LDA gives Ga3Al4P2As5 [R3m, #160] a theoretical widest gap in the density of states around EF of 0.989 eV and a theoretical HOMO-LUMO energy gap ΔEHL of 0.989 eV.
HSE06+D3(BJ) gives Sn substituting for Bi in BiSF [Pnma] (1 in 8) a theoretical widest gap in the density of states around EF of 0.980 eV, a theoretical HOMO-LUMO energy gap ΔEHL of 0.625 eV, a total spin moment ms of the cell of 1 μB and a largest atomic spin magnetic moment of 0.199 μB.
PBEsol0 predicts that zinc-site indium in Zn3Al2Se6 [R3, #146] (with 16.7% indium) (remark: doubtful: the moment doesn't fit the electron count, so bands are partly filled on this k-mesh) has a theoretical widest gap in the density of states around EF of 1.661 eV, a theoretical HOMO-LUMO energy gap ΔEHL of 0.000 eV, a total spin moment ms of the cell of 0.750 μB and a largest atomic spin magnetic moment of 0.218 μB.
LDA gives bismuth-site tin in Bi2SSe2 [C2/m, #12] (1/14 substitution) a theoretical widest gap in the density of states around EF of 0.378 eV and a theoretical HOMO-LUMO energy gap ΔEHL of 0.000 eV.